Computed values

At the rev-vdW-DF2 level, the transition state for inward diffusion of F at CoSi(100) with mixed Co/Si termination (θ_F = 1.3 atoms/nm², between the lowest energy minima in the depth ranges 0–2.15 Å and 2.15–4.3 Å) (remark: the saddle leads to a state with a displaced host atom) shows a height of F above the clean surface's top atoms of -2.39 Å, a distance from F to the nearest Si of 1.73 Å, a distance from F to the nearest Co of 1.92 Å and a Bader charge of F of -0.92 e.